Computed values

With HSE06-D3(BJ)//r²SCAN+rVV10 with a ωB97M-V cluster correction, we obtain for the etch step (*O)Si(OH)3 + H2O(g) → *OH + Si(OH)4(g) (H2O breaking the last Si-O back bond, with a neighbouring group of the surface as the proton's relay; once the site has reacted with 2 H2O) on amorphous SiO2 with 4.1 OH per nm² (at the Si that starts bonded to O at 1.61, O at 1.61, O at 1.63 and O at 1.65 Å, whose 1.63 Å bond breaks, 1.45 nm² cell) (remark: not checked against measurements; one patch of a glass that a learned potential made; one site of one small amorphous model; the surface is metastable, as it has a lower form) an adsorption energy E_ads before reaction (negative = exothermic) of -0.68 eV, a reaction energy from separated reactants to separated products of 0.86 eV, a reaction energy ΔEr (free reactants to adsorbed products, desorption excluded) of -0.23 eV and a desorption energy of the gas-phase product of 1.09 eV.

Calculations on the reaction GeH3Cl(g) → GeH3* + Cl* (dissociative adsorption) at two bonded surface atoms (bare Si and bare Si) on H-covered Si(110) surface, apart from the reacting sites (surface cell area 1.25 nm²) with r²SCAN+rVV10 (remark: not checked against measurements) yield an E_ads before reaction (negative = bound) of -0.54 eV and a ΔE_rxn from the separated reactants to the product of -2.81 eV.

With HSE06-D3(BJ)//r²SCAN+rVV10, we obtain for the reaction Ge2H6(g) → Ge2H5* + H* (dissociative adsorption; Ge2H5 goes to the Ge atom and H to the Si atom) at neighbouring atoms of two dimers in one row (bare Si and bare Ge) on clean (001) surface of silicon with 2×1 periodicity (surface cell area 2.36 nm²) (remark: not checked against measurements) an E_ads before reaction (negative = bound) of -0.89 eV and a ΔE_rxn from the separated reactants to the product of -2.22 eV.

With HSE06-D3(BJ)//r²SCAN+rVV10, we obtain for the etch step (*Ge)2GeBr2 + HF(g) → (*Ge)GeBr2F + *GeH (HF breaking the Ge-Ge back bond; once the site has reacted with 1 Br2) on germanium (100) surface in the 2×1 reconstruction with one bromine atom at each end of every dimer (1.28 nm² supercell) (remark: not checked against measurements; includes the strain of a crowded layer) an adsorption energy E_ads before reaction (negative = exothermic) of -0.13 eV and a reaction energy ΔE at the best site identified (product minus isolated reactants) of 0.68 eV.

Calculations on the etch step (*N)2(*NH)Si(NH2) + COF2(g) → (*N)2(*NH)SiF + NH2(COF)(g) (COF2 replacing NH2) on β-Si3N4(0001) terminated with 6.0 NH2/nm² and 6.0 NH/nm² (surface unit cell of 1.50 nm²) with HSE06-D3(BJ)//r²SCAN+rVV10 (remark: not checked against measurements) yield an E_ads before reaction (negative = bound) of -0.51 eV, a reaction energy from the separated reactants to the separated products of -1.56 eV, an energy of the adsorbed products relative to the separated reactants, before desorption of -2.26 eV and an E_des of the gaseous product of 0.71 eV.

Calculations on the reaction O-H* + SiMe3(NHSiMe3) → O-SiMe3* + SiMe3(NH2) (first ligand exchange) on hydroxyl-terminated α-Al2O3(0001), 15.3 bridging OH per nm² (surface cell area 1.37 nm²) with RPBE//r²SCAN+rVV10 (remark: not checked against measurements) yield an E_ads before reaction (negative = bound) of 0.43 eV, a reaction energy from separated reactants to separated products of 0.58 eV, an E_rxn at the most stable site found (separated products vs. separated reactants) of 0.44 eV, an E(adsorbed products) − E(separated reactants), before desorption of 0.74 eV and a product desorption energy of -0.16 eV.

Calculations on the etch step CH3Cl(g) → CH3 (on 1 O) + Cl (on 1 Ti) (CH3Cl breaking its C-Cl bond) on bare anatase TiO2(101) (surface unit cell of 1.16 nm²) with RPBE//r²SCAN+rVV10 (remark: not checked against measurements) yield an E_ads before reaction (negative = bound) of 0.05 eV and a ΔE from the separated reactants to the product of 0.08 eV.

With HSE06-D3(BJ)//r²SCAN+rVV10, we obtain for the reaction GeH4(g) + Cl* → H* + GeH3Cl(g) (exchange with a surface group; the two bonds swap partners) at a surface Si atom on chlorine-passivated silicon (001) 2×1 surface with one buried C atom just under the reaction site (surface cell area 2.36 nm²) (remark: not checked against measurements) an E_ads before reaction (negative = bound) of -0.20 eV, a reaction energy from separated reactants to separated products of 0.23 eV, an E(adsorbed products) − E(separated reactants), before desorption of -0.08 eV and a product desorption energy of 0.30 eV.